DFT results

BaPt5Si [P4/mmm]; GGA-PBEsol; formation energy: -0.36 eV per atom